Calculated properties

When AlN (wurtzite, P63mc) is measured, the cohesive energy is 5.8 eV per atom. AFQMC on cohesion (with the RPA's size correction) predicts that aluminum nitride (space group Fm-3m) has a cohesive energy by AFQMC of 5.66 eV per atom and a share of the cohesive energy that comes from correlation of 38 %.
AFQMC on cohesion (with the RPA's size correction) predicts that SiPN₃ (space group Cc) has a cohesive energy by AFQMC of 5.35 eV per atom and a share of the cohesive energy that comes from correlation of 44 %.
AFQMC on cohesion (with the RPA's size correction) predicts that LiBe₄P₃ (space group Cm) has a cohesive energy by AFQMC of 3.74 eV per atom and a share of the cohesive energy that comes from correlation of 37 %.
AFQMC on cohesion (with the RPA's size correction) predicts that SrMg₂Se₄ (space group Immm) has a cohesive energy by AFQMC of 3.63 eV per atom and a share of the cohesive energy that comes from correlation of 37 %.
AFQMC on cohesion (with the RPA's size correction) gives MgAlAsTe (space group P3m1) a cohesive energy by AFQMC of 3.30 eV per atom and a share of the cohesive energy that comes from correlation of 44 %.
AFQMC on cohesion (with the RPA's size correction) gives LiCuMgSiS₄ (space group I-4) a cohesive energy by AFQMC of 4.10 eV per atom and a share of the cohesive energy that comes from correlation of 37 %.
AFQMC on cohesion (with the RPA's size correction) gives anti-Ruddlesden-Popper Ba₄Sb₂O (space group I4/mmm) a cohesive energy by AFQMC of 4.00 eV per atom and a share of the cohesive energy that comes from correlation of 40 %.
AFQMC on cohesion (with the RPA's size correction) predicts that CuGa2AsSe2 (space group I-4m2) has a cohesive energy by AFQMC of 3.49 eV per atom and a share of the cohesive energy that comes from correlation of 47 %.
AFQMC on cohesion (with the RPA's size correction) predicts that B₅O₃N₃ (space group Pmmn) has a cohesive energy by AFQMC of 6.69 eV per atom and a share of the cohesive energy that comes from correlation of 27 %.
AFQMC on cohesion (with the RPA's size correction) gives strontium zirconate (space group R-3) a cohesive energy by AFQMC of 6.77 eV per atom and a share of the cohesive energy that comes from correlation of 32 %.
AFQMC on cohesion (with the RPA's size correction) gives Ge₂B₂O₇ (space group C2/m) a cohesive energy by AFQMC of 5.63 eV per atom and a share of the cohesive energy that comes from correlation of 37 %.
AFQMC on cohesion (with the RPA's size correction) gives RaBiO₃ (space group I4/m) a cohesive energy by AFQMC of 4.41 eV per atom and a share of the cohesive energy that comes from correlation of 57 %.
AFQMC on cohesion (with the RPA's size correction) gives NaAsN₂ (space group I-42d) a cohesive energy by AFQMC of 3.59 eV per atom and a share of the cohesive energy that comes from correlation of 62 %.
AFQMC on cohesion (with the RPA's size correction) gives MoB₂O₆ (space group C2) a cohesive energy by AFQMC of 6.08 eV per atom and a share of the cohesive energy that comes from correlation of 42 %.
AFQMC on cohesion (with the RPA's size correction) predicts that ZrOSe (space group Pnma) has a cohesive energy by AFQMC of 6.39 eV per atom and a share of the cohesive energy that comes from correlation of 37 %.
AFQMC on cohesion (with the RPA's size correction) gives Mg₃GaN₃ (space group Cc) a cohesive energy by AFQMC of 3.86 eV per atom and a share of the cohesive energy that comes from correlation of 46 %.
AFQMC on cohesion (with the RPA's size correction) predicts that zinc tin nitride (space group Pmc2₁) has a cohesive energy by AFQMC of 3.75 eV per atom and a share of the cohesive energy that comes from correlation of 57 %.
AFQMC on cohesion (with the RPA's size correction) gives SrZn₂N₂ (space group P-3m1) a cohesive energy by AFQMC of 3.25 eV per atom and a share of the cohesive energy that comes from correlation of 59 %.
AFQMC on cohesion (with the RPA's size correction) gives Cu₄ZnS₃ (space group C2) a cohesive energy by AFQMC of 3.47 eV per atom and a share of the cohesive energy that comes from correlation of 52 %.
AFQMC on cohesion (with the RPA's size correction) gives Y₄N₂Se₂S (space group C2/m) a cohesive energy by AFQMC of 6.08 eV per atom and a share of the cohesive energy that comes from correlation of 31 %.
AFQMC on cohesion (with the RPA's size correction) gives magnesium dimolybdate (space group R-3) a cohesive energy by AFQMC of 5.55 eV per atom and a share of the cohesive energy that comes from correlation of 53 %.
In the lab, Al2O3 (phase not stated) shows a cohesive energy of 728.32 kcal/mol, or 6.3166 eV per atom (0 K). AFQMC on cohesion (with the RPA's size correction) gives alumina (space group Pbcn) a cohesive energy by AFQMC of 6.35 eV per atom and a share of the cohesive energy that comes from correlation of 30 %.
AFQMC on cohesion (with the RPA's size correction) predicts that BeScON (space group P3m1) has a cohesive energy by AFQMC of 6.14 eV per atom and a share of the cohesive energy that comes from correlation of 32 %.
AFQMC on cohesion (with the RPA's size correction) predicts that elpasolite Rb₂NaAlF₆ has a cohesive energy by AFQMC of 4.63 eV per atom and a share of the cohesive energy that comes from correlation of 26 %.
AFQMC on cohesion (with the RPA's size correction) predicts that LiZnScN₂ (space group P3m1) has a cohesive energy by AFQMC of 4.35 eV per atom and a share of the cohesive energy that comes from correlation of 46 %.
AFQMC on cohesion (with the RPA's size correction) gives aluminum orthoborate (space group C2/c) a cohesive energy by AFQMC of 6.53 eV per atom and a share of the cohesive energy that comes from correlation of 28 %.
AFQMC on cohesion (with the RPA's size correction) gives magnesium metaborate (space group C2/c) a cohesive energy by AFQMC of 6.31 eV per atom and a share of the cohesive energy that comes from correlation of 28 %.
AFQMC on cohesion (with the RPA's size correction) predicts that AgBS₂ (space group I-42d) has a cohesive energy by AFQMC of 4.09 eV per atom and a share of the cohesive energy that comes from correlation of 43 %.
AFQMC on cohesion (with the RPA's size correction) gives BeMoN2 (space group P63mc) a cohesive energy by AFQMC of 5.86 eV per atom and a share of the cohesive energy that comes from correlation of 61 %.